Within optB88-vdW//rev-vdW-DF2, the surface reaction Co(CO)3(NO)(a) → Co(CO)3(a) + NO(a) on Si-terminated CoSi2(111) with Cl preadsorbed at 8.1 atoms nm⁻² (supercell area of 1.12 nm²) (remark: the same calculation in rev-vdW-DF2 missed its lab check on clean surfaces' barriers; the surface itself rearranges; only an estimate, as no saddle converged) is found to have a transition-state energy relative to the adsorbed reactant of 2.41 eV and a transition-state energy relative to the gas-phase reactant of 1.98 eV.

Within r2SCAN+rVV10//rev-vdW-DF2, HI(ads) → H(ads) + I(ads) on Si-terminated ZrSi2(021) in the c < a < b axis setting (remark: the same calculation in rev-vdW-DF2 missed its lab check; the saddle is mainly another motion than the bond's breaking) is found to have a transition-state energy relative to the adsorbed reactant of 0.16 eV and a transition-state energy relative to the gas-phase reactant of -0.32 eV.

Within optB88-vdW//rev-vdW-DF2, CH3CH2I(ads) → CH2CH2I(ads) + H(ads) on MeCp-covered Rh(111) (1.9 MeCp/nm²) (supercell area of 1.57 nm²) (remark: the same calculation in rev-vdW-DF2 missed its lab check on clean surfaces' barriers; only an estimate, as no saddle converged; a reactant or product has no intact minimum; further bonds break past the saddle) is found to have a transition-state energy relative to the adsorbed reactant of 1.06 eV.

Within r2SCAN+rVV10//rev-vdW-DF2, the reaction Al(N(CH3)2)(Cp)* → Al(Cp)* + N(CH3)2* on Al-terminated Ni2Al3(10-11) (remark: the same calculation in rev-vdW-DF2 missed its lab check) is found to have a transition-state energy relative to the adsorbed reactant of 0.90 eV.

Within rev-vdW-DF2, the C54-TiSi2(111) surface step Ti(CH3)Cl3(a) → Ti(CH3)Cl2(a) + Cl(a) (Si-terminated, 8.8 CH3/nm² preadsorbed) (supercell area of 1.36 nm²) (remark: this method missed its lab check on clean surfaces' barriers; the surface itself rearranges; an adsorbed state may be short-lived; it may split as it lands; the barrier may be too high, as the path starts above the reactants' lowest state; the layer rearranges into a higher form than its reference, and a lower one may exist; may include a further rebuilding of the surface) is found to have a transition-state energy relative to the adsorbed reactant of 2.00 eV.

the surface reaction Al(CH3)2* → Al(CH3)* + CH3* on θ-phase CuAl2(101) (Al/Cu termination) was studied in r2SCAN+rVV10//rev-vdW-DF2 (remark: the same calculation in rev-vdW-DF2 missed its lab check), where its transition-state energy relative to the adsorbed reactant equals 0.32 eV.

the reaction SiI2OH* → SiI2* + OH* on Si-terminated hexagonal MoSi2(10-11) was studied in optB88-vdW//rev-vdW-DF2 (remark: the same calculation in rev-vdW-DF2 missed its lab check), where its transition-state energy relative to the adsorbed reactant equals 0.11 eV.

Within r2SCAN+rVV10//rev-vdW-DF2, the reaction Ru(cymene)(tmm)* → Ru(cymene)* + tmm* on Ru(0001) precovered with 7.5 CO per nm² (1.59 nm² cell, cymene: p-cymene, tmm: trimethylenemethane) (remark: the same calculation in rev-vdW-DF2 missed its lab check on clean surfaces' barriers; the path may rise further; only an estimate, as no saddle converged) is found to have a transition-state energy relative to the adsorbed reactant of 0.91 eV.